Calculated properties

[DD-RSH-CAM] monoclinic C2H6O6 (P2_1/c), at p = 6 GPa: computed direct band gap = 8.407 eV
[DD-r2SCANH] tetragonal xenon tetrafluoride (XeF4) (I4/m), at p = 4 GPa: computed direct band gap = 7.103 eV